ordered Cs₂Te₀.₅S₂.₅ (space group P1) was studied in hybrid DFT (HSE06), where its computed band gap equals 2.24 eV. Na₂Sb(AsF₆)F₆ (space group P312) was studied in DFT (r2SCAN), where its magnetic moment equals 0.00 μB per atom. Within r2SCAN+rVV10, barium metaantimonate (space group P3̄1m) is found to have a density of 5.63 g/cm³, an energy above competing phases of -132 meV/atom and a cohesive energy of 4.90 eV/atom. Within r2SCAN+D4, LaIO₄ (space group Cc) is found to have a density of 5.95 g/cm³.